* reaction MoCl5* + Si* → MoCl4* + SiCl* on Mo(321) precovered with 5.4 Si per nm², supercell area of 1.11 nm²: optB88-vdW//rev-vdW-DF2 (remark: the same calculation in rev-vdW-DF2 missed its lab check on clean surfaces' barriers; an adsorbed state may be short-lived; it may split as it lands; a lower minimum lies just before the saddle; the top lies below the separated reactants or products) transition-state energy relative to the separately adsorbed reactants -0.05 eV